{"formula": "Ba3RhC3N3", "sg": "#176", "case": "at 6 GPa", "xc": "HSE06 hybrid DFT", "calculated band gap [eV]": 1.0}
{"formula": "AlB3As4", "sg": "#160", "xc": "HSE12", "calculated Eg^dir [eV]": 1.973}